Computed values

reactant complex of the gas-phase ligand exchange MoCl5 + Al(N(CH3)2)3 → Mo(N(CH3)2)Cl4 + Al(N(CH3)2)2Cl, multiplicity = 2
functional: PW6B95-D3(BJ)//ωB97X-D3(BJ)
remark: not checked against measurements
relative enthalpy ΔH at 298 K (isolated reactants taken as zero): -60.1 kJ/mol

reactant complex of the gas-phase abstraction Pt(CH3)2(cod) + Br → Pt(cyclo[CH2CH2CHCHCH2CHCHCH])(CH3)2 + HBr, doublet; cod: 1,5-cyclooctadiene
functional: PW6B95-D3(BJ)//ωB97X-D3(BJ)
remark: not checked against measurements
relative enthalpy ΔH at 298 K (isolated reactants taken as zero): -104.4 kJ/mol

intermediate formed when MoI$_{4}$ undergoes gas-phase ligand exchange with BCl$_{3}$ to yield MoClI$_{3}$ and BCl$_{2}$I, on the triplet surface, with both reactant-side and product-side bonds
functional: ωB97M-V//ωB97X-D3(BJ)
remark: not checked against measurements
relative enthalpy ΔH at 298 K (isolated reactants taken as zero): 19.0 kJ/mol

reactant complex for gas-phase oxidative addition of PH3 to RhCl(PF3) to give RhH(PH2)Cl(PF3), triplet
functional: PW6B95-D3(BJ)//ωB97X-D3(BJ)
remark: not checked against measurements
relative enthalpy ΔH at 298 K (isolated reactants taken as zero): -94.7 kJ/mol

reactant complex of the gas-phase ligand exchange NiCl2 + Si(CH3)3(N(CH3)2) → Ni(N(CH3)2)Cl + SiCl(CH3)3, in the S = 1 spin state
functional: PBE0-D3(BJ)//ωB97X-D3(BJ)
remark: not checked against measurements
relative enthalpy ΔH at 298 K (isolated reactants taken as zero): -132.3 kJ/mol

the reactant complex of the gas-phase abstraction Ru(CH3)Cp(CO)2 + CH3 → Ru(CH2)Cp(CO)2 + CH4, doublet
functional: PBE0-D3(BJ)//ωB97X-D3(BJ)
remark: not checked against measurements
relative enthalpy ΔH at 298 K (isolated reactants taken as zero): -2.3 kJ/mol

the reactant complex of the gas-phase protolysis GaF3 + CH3CH(CH3)OH → Ga(CH3CH(CH3)O)F2 + HF, singlet
functional: PBE0-D3(BJ)//ωB97X-D3(BJ)
remark: not checked against measurements
relative enthalpy ΔH at 298 K (isolated reactants taken as zero): -129.8 kJ/mol

reactant complex of the gas-phase abstraction Ir(Me-amd)(CO)2 + O → Ir(CH3NC(CH2)NCH3)(CO)2 + OH, triplet; Me-amd: N,N'-dimethylacetamidinate
functional: PW6B95-D3(BJ)//ωB97X-D3(BJ)
remark: not checked against measurements
relative enthalpy ΔH at 298 K (isolated reactants taken as zero): -108.8 kJ/mol

reactant complex of the gas-phase protolysis Sc(Me-amd)Cp2 + HCl → Sc(Me-amd)CpCl + CpH, singlet; Me-amd: N,N'-dimethylacetamidinate
functional: PW6B95-D3(BJ)//ωB97X-D3(BJ)
remark: not checked against measurements
relative enthalpy ΔH at 298 K (isolated reactants taken as zero): -32.2 kJ/mol

post-reaction complex of the ligand exchange RuCl4 + AlH(CH3)2 → RuHCl3 + Al(CH3)2Cl in the gas phase, singlet
functional: PW6B95-D3(BJ)//ωB97X-D3(BJ)
remark: not checked against measurements; a ground state's spin is unsure; spin-contaminated
relative enthalpy ΔH at 298 K (isolated reactants taken as zero): -254.9 kJ/mol

reactant complex (RC) of the protolysis Ta(CH$_{3}$O)$_{2}$Br$_{3}$(g) + CH$_{3}$OH(g) → Ta(CH$_{3}$O)$_{3}$Br$_{2}$(g) + HBr(g), total electron spin 0
functional: PBE0-D3(BJ)//ωB97X-D3(BJ)
remark: not checked against measurements
relative enthalpy ΔH at 298 K (isolated reactants taken as zero): -75.9 kJ/mol

the reactant complex of the gas-phase protolysis Ti(NH2)Cl3 + NH3 → Ti(NH2)2Cl2 + HCl, singlet
functional: r²SCAN-D4//ωB97X-D3(BJ)
remark: not checked against measurements
relative enthalpy ΔH at 298 K (isolated reactants taken as zero): -63.4 kJ/mol

the reactant complex of the gas-phase protolysis MoCl3F2 + HF → MoCl2F3 + HCl, doublet
functional: ωB97M-V//ωB97X-D3(BJ)
remark: not checked against measurements
relative enthalpy ΔH at 298 K (isolated reactants taken as zero): -38.7 kJ/mol

gas-phase WH$_{2}$F$_{4}$ + SiH$_{4}$ ligand-exchange product complex before dissociation into WH$_{3}$F$_{3}$ and SiH$_{3}$F, total electron spin 0
functional: r²SCAN-D4//ωB97X-D3(BJ)
remark: not checked against measurements
relative enthalpy ΔH at 298 K (isolated reactants taken as zero): -60.6 kJ/mol

an intermediate of the gas-phase ligand exchange Rh(EtCp)(cod) + AlH3 → RhH(cod) + AlH2(EtCp), singlet, with both the old and the new bonds; cod: 1,5-cyclooctadiene
functional: ωB97M-V//ωB97X-D3(BJ)
remark: not checked against measurements
relative enthalpy ΔH at 298 K (isolated reactants taken as zero): -52.4 kJ/mol

intermediate formed when WHCl$_{5}$ undergoes gas-phase ligand exchange with BH$_{3}$ to yield WH$_{2}$Cl$_{4}$ and BH$_{2}$Cl, singlet spin state, old bonds retained alongside the new
functional: ωB97M-V//ωB97X-D3(BJ)
remark: not checked against measurements
relative enthalpy ΔH at 298 K (isolated reactants taken as zero): -129.8 kJ/mol

pre-reactive complex for gas-phase ligand exchange between HfH$_{2}$F$_{2}$ and AlH$_{3}$ to form HfH$_{3}$F and AlH$_{2}$F, total electron spin 0
functional: r²SCAN-D4//ωB97X-D3(BJ)
remark: not checked against measurements
relative enthalpy ΔH at 298 K (isolated reactants taken as zero): -165.0 kJ/mol

the reactant complex of the gas-phase ligand exchange TaI5 + Al(N(CH3)2)3 → Ta(N(CH3)2)I4 + Al(N(CH3)2)2I, singlet
functional: ωB97M-V//ωB97X-D3(BJ)
remark: not checked against measurements
relative enthalpy ΔH at 298 K (isolated reactants taken as zero): -34.8 kJ/mol

reactant complex (RC) of the protolysis Ti(NH$_{2}$)$_{2}$I$_{2}$(g) + NH$_{3}$(g) → Ti(NH$_{2}$)$_{3}$I(g) + HI(g), total electron spin 0
functional: r²SCAN-D4//ωB97X-D3(BJ)
remark: not checked against measurements
relative enthalpy ΔH at 298 K (isolated reactants taken as zero): -59.4 kJ/mol

reactant complex (RC) of the protolysis AlH(CH$_{3}$)$_{2}$(g) + CH$_{3}$SH(g) → AlH(CH$_{3}$S)(CH$_{3}$)(g) + CH$_{4}$(g), total electron spin 0
functional: PBE0-D3(BJ)//ωB97X-D3(BJ)
remark: not checked against measurements
relative enthalpy ΔH at 298 K (isolated reactants taken as zero): -65.8 kJ/mol

reactant complex (RC) of MoOCl$_{3}$ + (CH$_{3}$)$_{3}$CNH$_{2}$ → MoO((CH$_{3}$)$_{3}$CNH)Cl$_{2}$ + HCl, a gas-phase protolysis, multiplicity = 2
functional: r²SCAN-D4//ωB97X-D3(BJ)
remark: not checked against measurements
relative enthalpy ΔH at 298 K (isolated reactants taken as zero): -139.5 kJ/mol

entrance-channel complex of the gas-phase MoO$_{2}$F$_{2}$ + SiCl$_{3}$ → MoO$_{2}$F + SiCl$_{3}$F abstraction, multiplicity = 2
functional: PBE0-D3(BJ)//ωB97X-D3(BJ)
remark: not checked against measurements
relative enthalpy ΔH at 298 K (isolated reactants taken as zero): -13.3 kJ/mol

product complex of the gas-phase abstraction SiH(N(CH3)2)3 + F → SiH(N(CH2)(CH3))(N(CH3)2)2 + HF, multiplicity = 2
functional: r²SCAN-D4//ωB97X-D3(BJ)
remark: not checked against measurements
relative enthalpy ΔH at 298 K (isolated reactants taken as zero): -234.9 kJ/mol

reactant complex of the gas-phase protolysis Ni(Me-amd)2 + N2H4 → Ni(Me-amd)(NH2NH) + HMe-amd, singlet; HMe-amd: N,N'-dimethylacetamidine, Me-amd: N,N'-dimethylacetamidinate
functional: r²SCAN-D4//ωB97X-D3(BJ)
remark: not checked against measurements
relative enthalpy ΔH at 298 K (isolated reactants taken as zero): -43.7 kJ/mol